## adsorbate-free Si0.5Ge0.5(100) with p(2×2) dimer buckling, reaction SiCl4 → SiCl3* + Cl*, 1.22 nm² cell
r2SCAN+rVV10 results
remark: one random arrangement of the alloy; the saddle covers only part of the step
dTS(Si–Ge) of the bond formed in the reaction: 2.80 angstrom
dTS(Cl–Si) of the bond formed in the reaction: 3.80 angstrom
dTS(Si–Cl) of the bond cleaved in the reaction: 2.07 angstrom
minimum possible magnitude of the transition state's imaginary frequency: 54 cm⁻¹